PBEsol on HSE06 geometries gives Sb_{Sn}-Va_{Sn} in rutile tin dioxide in P4₂/mnm, No. 136 (charge -2, spin 1/2, about C1 symmetry, nucleus: Sn with 6 O at 2.04 to 2.09 Å, 3.98 Å from the atom with the most spin) (remark: not fully relaxed; the isotropic part lacks core polarization) an isotropic ¹¹⁹Sn hyperfine coupling a of 35.0 MHz and an axial ¹¹⁹Sn hyperfine coupling b (A∥ = a + 2b) of -0.38 MHz.